First-principles data

compound & theory & remark & hopping barrier along the easiest diffusion direction [eV] \\
\hline
a single Ir adatom on Cu(111) under 3% of biaxial tension & RPBE & not checked against measurements; functionals disagree on its spin & 0.081 \\